Zr$_2$Nb$_3$N$_5$ (space group #166)
functional: PET-OMat-S (machine-learned potential)
atomic volume: 11.5 A^3/atom

YLuTa2O8 (space group C2), +1.2% biaxial strain in the (001) plane
functional: PBE
atomic volume: 12.6 A^3/atom

GeSiO$_4$ (space group #4), (001) biaxial strain, ε = -1.5%
functional: rigid-ion Morse (force field)
atomic volume: 17.3 A^3/atom

InAl$_2$N$_3$ (space group #36)
functional: PBE
atomic volume: 12.2 A^3/atom

SnZnCu$_2$O$_4$ (space group #82)
functional: PBEsol
atomic volume: 12.8 A^3/atom

CdBa$_2$GeO$_5$ (space group #25), P = 3 GPa
functional: revPBE
atomic volume: 17.2 A^3/atom

Nb$_4$TaN$_5$ (space group #187), +1% axial strain in the [11$\bar{2}$0] direction
functional: PBEsol
atomic volume: 10.7 A^3/atom

HfAl$_2$BaO$_6$ (space group #123), P = 10 GPa
functional: revTPSS
atomic volume: 10.0 A^3/atom